Computed values

## YGaN2 [P3m1], -1.2% biaxial strain in the (0001) plane
GGA-PBEsol results
energy relative to the unstrained structure: 2.103 meV atom⁻¹
average in-plane stress (tensile positive): -1.967 GPa